DFT results

Formula & Case & Functional & Remark & Harmonic free energy of adsorption at 10 Pa (200 °C) [eV] & Harmonic free energy of adsorption at 10 Pa (300 °C) [eV] & Harmonic free energy of adsorption at 10 Pa (400 °C) [eV] \\
\hline
Al(C2H5)2(MeCp) adsorbed on Al-terminated D023-ZrAl3(110) & - & optB88-vdW//rev-vdW-DF2 & the same calculation in rev-vdW-DF2 missed its lab check on binding energies; some starts fell apart, so it may be short-lived & 0.11 & 0.40 & 0.68 \\
C$_{2}$H$_{2}$ on (131)-oriented C54 TiSi$_{2}$ with a mixed Si/Ti terminating layer (crystal axes chosen so that a < b < c) & - & optB88-vdW//rev-vdW-DF2 & the same calculation in rev-vdW-DF2 missed its lab check on binding energies & -1.55 & -1.29 & -1.03 \\
Al(EtCp)Cl2 adsorbed on Al-terminated NiAl(100) & - & optB88-vdW//rev-vdW-DF2 & the same calculation in rev-vdW-DF2 missed its lab check on binding energies; an adsorbate's ring lies on the surface, and has nearly left its metal & -2.02 & -1.72 & -1.43 \\
AlH(CH$_{3}$)Cl adsorbate on Al/Cu-terminated θ-phase CuAl$_{2}$(101) & - & r2SCAN+rVV10//rev-vdW-DF2 & the same calculation in rev-vdW-DF2 missed its lab check on binding energies & -0.30 & -0.04 & 0.23 \\
HI on the Mo/Si-terminated (110) surface of tetragonal MoSi$_{2}$ & - & r2SCAN+rVV10//rev-vdW-DF2 & the same calculation in rev-vdW-DF2 missed its lab check on binding energies & 0.25 & 0.47 & 0.68 \\
Al(C2H5)Cl2 adsorbed on Al-terminated Ni2Al3(10-11) & - & rev-vdW-DF2 & this method missed its lab check on binding energies & -1.05 & -0.78 & -0.51 \\
AlH2I adsorbed on Al/Cu-terminated η2-CuAl(001) (axes b < c < a) & - & rev-vdW-DF2 & this method missed its lab check on binding energies & -0.86 & -0.59 & -0.33 \\
Al(CH3CH(CH2)CH3)2(EtCp) adsorbed on Al/Ru-terminated RuAl(110) & - & r2SCAN+rVV10//rev-vdW-DF2 & the same calculation in rev-vdW-DF2 missed its lab check on binding energies; an adsorbate's ring lies on the surface, and has nearly left its metal; some starts fell apart, so it may be short-lived; the slab's lower magnetic state isn't used & -2.38 & -2.02 & -1.66 \\
Hacac adsorbed on Co/Si-terminated CoSi2(110) & Hacac: acetylacetone (enol) & optB88-vdW//rev-vdW-DF2 & the same calculation in rev-vdW-DF2 missed its lab check on binding energies & -0.08 & 0.26 & 0.58 \\
CH$_{4}$/Ir(100) & - & optB88-vdW//rev-vdW-DF2 & the same calculation in rev-vdW-DF2 missed its lab check on binding energies & 0.61 & 0.76 & 0.91 \\
cyclo[CH$_{2}$CH$_{2}$CH$_{2}$CH$_{2}$CH$_{2}$](ads) on HfSi(210) (Si-terminated, axis convention b < c < a) & - & rev-vdW-DF2 & this method missed its lab check on binding energies & 0.63 & 0.87 & 1.11 \\